PBE gives B1 AlN a hole effective mass (harmonic mean over directions) of 0.646 m_0.

PBE+D3(BJ) gives LuLiH2F2 (R3m) (remark: doubtful) a hole effective mass (harmonic mean over directions) of 2.132 m_0.

PBEsol gives ferroelectric LiTaO3 (R3c) (remark: doubtful: the k-points may have missed a band edge, or a crossing of bands) a hole effective mass (harmonic mean over directions) of 1.803 m_0.

r2SCAN predicts that Pb5SnS4Se2 (C2/m) (-1.5% uniaxial strain along [010]) has a hole effective mass (harmonic mean over directions) of 0.140 m_0.

GFN1-xTB (tight binding) gives WMoS3Se (Cm) (remark: doubtful: it relaxed to a cell whose proportions differ from the given one's by over 8%) a hole effective mass (harmonic mean over directions) of 0.877 m_0.

PBE predicts that Cu2InScO4 (P2/m) (remark: doubtful) has a hole effective mass (harmonic mean over directions) of 6.903 m_0.

SCAN predicts that NaBiZr2O6 (Fm-3m) (remark: doubtful) has a hole effective mass (harmonic mean over directions) of 1.740 m_0.

PBEsol predicts that smithsonite (ZnCO3) (R-3c) (+1.5% biaxial strain in the (0001) plane) has a hole effective mass (harmonic mean over directions) of 1.671 m_0, a strain energy Es of 3.474 meV atom⁻¹ and a mean in-plane stress σ∥ (positive = tensile) of 4.188 GPa.

LDA (VWN) predicts that Ca2OS (P-4m2) (remark: doubtful) has a hole effective mass (harmonic mean over directions) of 0.755 m_0.

PBEsol predicts that GeSn2N4 (Pm) (at 2 GPa) (remark: doubtful) has a hole effective mass (harmonic mean over directions) of 1.824 m_0.

LDA predicts that ordered AlSb0.5As0.5 (P-4m2) has a hole effective mass (harmonic mean over directions) of 0.188 m_0, a Hill shear modulus of 35.09 GPa, a modulus of elasticity (Hill average) of 89.06 GPa, a single-crystal elastic constant C11 of 118.2 GPa and a single-crystal elastic constant C12 of 26.50 GPa.

PBE predicts that ScBa2NbO6 (P4/mmm) (remark: doubtful) has a hole effective mass (harmonic mean over directions) of 1.657 m_0.

r2SCAN gives TiSiO4 (P-3m1) (at 4 GPa) a hole effective mass (harmonic mean over directions) of 1.139 m_0.

LDA (VWN) predicts that HfGeO4 (Cmmm) has a hole effective mass (harmonic mean over directions) of 1.725 m_0.

AM05 gives YGa2AlP4 (Pm) a hole effective mass (harmonic mean over directions) of 0.968 m_0.

optB88-vdW predicts that Cd2Bi2S4IBr (Cm) has a hole effective mass (harmonic mean over directions) of 1.472 m_0.